DFT results

- hexagonal AuHoSn (P63mc, #186): DFT (r2SCAN) (remark: metallic, and in good metals electrons carry most of the heat) Pugh's ratio B/G 1.85, longitudinal sound velocity 3.63 km s⁻¹, shear sound velocity 2.04 km s⁻¹, average sound velocity 2.27 km s⁻¹, Debye temperature θD 237 K, amorphous limit of the lattice thermal conductivity 0.53 W m⁻¹ K⁻¹
- triclinic MnNaS3Ti (P-1, #2): r2SCAN shifted to the HSE06 gap calculated absorption edge offset above Eg 0.17 eV, photon energy at which the direct absorption coefficient reaches 10 μm⁻¹ 1.84 eV, photovoltaic efficiency limit of a 0.5 μm film from direct optical transitions 24.4 %
- cubic Si23Sn (Pm-3n, #223): DFT (r2SCAN) shear modulus 49.3 GPa, E 124 GPa, Poisson's ratio (μ) 0.25, density 2.39 g/cc, bulk modulus of elasticity 83.1 GPa, universal elastic anisotropy index 0.04
- hexagonal BrCGd2 (P63/mmc, #194), 155Gd Mössbauer spectrum: DFT (r2SCAN) isomer shift δ at the Gd site referred to a source embedded in SmPd3 0.39 mm/s, signed quadrupole coupling constant (QCC) of Gd 4.47 mm/s, zz component of the Gd electric-field-gradient tensor in its principal axis system 10.2 ×10²¹ V/m², Gd-site field-gradient asymmetry parameter 0.00